Computed values

We ran rev-vdW-DF2 on the elementary step BH3* → BH2* + H* on B-covered Mo(321) with 16.2 preadsorbed B atoms per nm² (lateral cell area: 1.11 nm²) (remark: the barrier may be too high, as the path starts above the reactants' lowest state; the surface itself rearranges; the layer rearranges into a higher form than its reference, and a lower one may exist; the search may have missed a lower arrangement of the layer) and found that its r(B···H) of the scissile bond in the transition structure is 1.82 angstrom, its imaginary frequency of the transition state (magnitude, rigid slab) is 393 1/cm, its net atomic Bader charges summed over the adsorbate in the transition state is -0.88 e and its ZPE(TS) − ZPE(reactant state) is -0.09 eV.